First-principles data

When YSeF (yttrium selenide fluoride) (space group C2/m, no. 12) is calculated with PBEsol, the formation energy per atom is -2.8 eV per atom. When MgSiSb2 (space group I-42d, no. 122) is calculated with r2SCAN, the volume is 30 Å³/atom. When Fe2SiSe (space group Cmcm) is calculated with SevenNet-l3i5 (machine-learned potential) (remark: doubtful: it relaxed to a cell whose proportions differ from the given one's by over 8%), the volume is 15 Å³/atom. When TiNiSi-type MnNiSi is calculated with HSE06 (remark: doubtful: it includes the strain energy of another functional's geometry), the formation energy per atom is -0.4 eV per atom. When Zr2TaVN2 (space group P4mm, no. 99) is calculated with LDA, the D(E) averaged from about 0.4 eV below to about 0.4 eV above EF is 0.478 states/eV per atom. When chalcopyrite copper thiogallate is calculated with HSE06, the median of the energy distribution of optical transitions is 7.134 eV. When CaYSeS (space group P4/mmm, no. 123) (superlattice with 3/3 periodicity) is calculated with PBEsol, the D(E) averaged from about 0.4 eV below to about 0.4 eV above EF is 0.300 states/eV per atom. We ran PET-MAD-S 1.6 (machine-learned potential) on TaNbAu8Ag2 (space group P4/mmm) (2 + 2 superlattice) and found that its formation energy per atom is -0.1 eV per atom. When Ca2CdZnSe2S2 (space group Pmm2, no. 25) (superlattice with 1/1 periodicity) is calculated with r2SCAN, the volume is 28 Å³/atom. We ran PBEsol on ordered Ta0.5Nb0.5N (space group Pbcm, no. 57) (superlattice with 2/2 periodicity) and found that its bulk elastic modulus is 352 GPa. We ran r2SCAN on tetragonal BaTiO3 (space group P4mm) and found that its calculated Eg is 2.2 eV. When BaTiO3 (P4mm) is measured, the band gap is 3.2 eV (tetragonal). We ran HSE06+D3(BJ) on Zr4S5Se2Te (space group P3m1, no. 156) and found that its calculated Eg is 0.0 eV. When CdZn2BiSb (space group P-3m1, no. 164) (superlattice with 2/2 periodicity) is calculated with PBEsol, the calculated Eg is 0.0 eV. When Mg4NiPdAl2 (space group P-3m1) (2 + 2 superlattice) is calculated with EAM (force field), the bulk elastic modulus is 65 GPa. When CoPd3 (space group I4/mmm, no. 139) is calculated with HSE06, the formation energy per atom is -0.3 eV per atom. We ran HSE06 on Ca2SiGeO6 (space group R-3m, no. 166) (superlattice with 2/2 periodicity) and found that its electron effective mass is 0.32 m_e. When V4Cr (space group R-3m, no. 166) is calculated with SCAN, the D(E) averaged from about 0.4 eV below to about 0.4 eV above EF is 1.292 states/eV per atom. When YBiO3 (space group P-3m1, no. 164) (superlattice with 2/2 periodicity) is calculated with r2SCAN, the electron effective mass is 0.57 m_e. When Zr2Ge (space group I4/mcm, no. 140) is calculated with BLYP, the calculated Eg is 0.0 eV. When Au2InSn (space group P-6m2) (3 + 3 superlattice) is calculated with PET-OMAD-S (machine-learned potential), the bulk elastic modulus is 84 GPa. We ran SevenNet-l3i5 (machine-learned potential) on SrCaIr2O6 (space group C2/m, no. 12) (superlattice with 2/2 periodicity) and found that its formation energy per atom is -1.6 eV per atom. We ran PET-MAD-S 1.6 (machine-learned potential) on V4C2SnGe (space group P-6m2) (1 + 1 superlattice) and found that its volume is 13 Å³/atom. We ran r2SCAN on AlSb (aluminium antimonide) (space group P63/mmc, no. 194) and found that its formation energy per atom is 0.0 eV per atom. When AlSb (F-43m) is measured, the formation enthalpy is -50.2 kJ/mol. We ran HSE06 on Sc4CuAuZnAl (space group R3m, no. 160) (superlattice with 1/1 periodicity) and found that its calculated Eg is 0.0 eV. We ran r2SCAN on HfZrNi2Au2Al2 (space group P3m1, no. 156) (superlattice with 1/1 periodicity) and found that its formation energy per atom is -0.6 eV per atom. When Mo2Ag2CuAl3 (space group P4mm, no. 99) is calculated with EAM (force field), the G_VRH is 31.28 GPa, the modulus of elasticity (Hill average) is 84.63 GPa, the C11 is 121.8 GPa, the C12 is 87.66 GPa, the C13 is 82.31 GPa and the C33 is 114.9 GPa. We ran PBEsol on Ca4Pt4ZnCd (space group Pmmm) (1 + 1 superlattice) and found that its formation energy per atom is -0.8 eV per atom. We ran HSE06 on Nb2Mo2C3 (space group R-3m) (2 + 2 superlattice) and found that its formation energy per atom is -0.2 eV per atom. We ran r2SCAN on CoZnSn (space group Amm2, no. 38) and found that its D(E) averaged from about 0.4 eV below to about 0.4 eV above EF is 0.588 states/eV per atom. When AgInSeS (space group Pc) (2 + 2 superlattice) is calculated with r2SCAN, the volumetric mass density is 5.243 g/cm3, the nearest-neighbor distance averaged over all atoms is 2.499 Å, the lattice constant a is 7.256 Å, the b-axis length is 8.462 Å, the unit-cell edge length c is 7.317 Å and the ∠(a, c) of the conventional cell is 109.8 °. We ran r2SCAN on MgHgCd2Se4 (space group I-4) (1 + 1 superlattice) and found that its electron effective mass is 0.11 m_e. When HfZrNi2Si2Ge2 (space group Pmm2, no. 25) (superlattice with 1/1 periodicity) is calculated with LDA, the calculated Eg is 0.0 eV.